formula	symmetry	system	functional	remark	ionization energy [eV]
Cs2BaCd2O4	C2/m	(010) slab, 4.0 Å slab	rVV10	-	3.26
AgPbSeF	P4/nmm	(100) slab, 8.2 Å slab	PBEsol	-	4.75
MgTe	R-3m	free-standing 2D crystal, 1-layer	HSE06+D3	-	6.52
PtS2Cl2	C2/m	free-standing 2D crystal, 1-layer	HISS	-	7.83
K2PdF4	C2/m	(110) surface, 15.0 Å film	MS1	-	4.49
SnSe5	C2/m	sheet, 1 layer	r2SCAN+D3(BJ)	-	6.07
SrMn2F6	C2/m	(010) slab, 8.1 Å slab	PBEsol	not the ground state	4.35
TlPS3	Immm	(110) slab, 15.4 Å slab	HSE06	-	6.31
FrCdI3	C2/m	(001) slab, 12.2 Å slab	PBEsol	-	5.82
NaFeGe2O6 pyroxene	-	(001) slab, 7.9 Å slab	HSE06	not the ground state	7.24
BaSiTe3	P-1	(010) slab, 7.7 Å slab	SCAN	-	5.28
Ba2SbSnP	P21/m	(100) slab, 22.1 Å slab	PBEsol	-	2.89
CuGaSTe	Cc	(010) slab, 12.0 Å slab	BEEF-vdW	-	5.34
HfZrSnS6	R3	free-standing 2D crystal, layer count 2	HSE12	-	7.49
RbK4F5	C2/m	(100) slab, 11.0 Å slab	r2SCAN+D4	-	5.71
HfTiSnS6	R3	free-standing 2D crystal, 1-layer	r2SCAN+D3(BJ)	doubtful	6.75
β-AgGaO2	-	(100) slab, 8.2 Å slab	r2SCAN	-	5.71
RhPCl2	P3m1	free-standing 2D crystal, 1-layer	vdW-DF2	doubtful	7.53
Hg2Zn3S4Se	I-4m2	(100) slab, 5.9 Å slab	PBEsol	-	5.58
Sn2Ge3Se2Te3	R3m	(11-20) surface, 6.3 Å film	SCAN	-	5.05
HfGeSi2O8	Cmm2	(100) surface, 9.2 Å film	TM	-	7.03
chalcopyrite CdSiP2	-	(110) slab, 6.0 Å slab	PBEsol	-	5.39
AuGaBrI3	P1	free-standing 2D crystal, 1-layer	r2SCAN+D3(BJ)	doubtful	6.40
CsBrF6	R-3m	(11-20) surface, 11.5 Å film	PBEsol+D3	-	7.89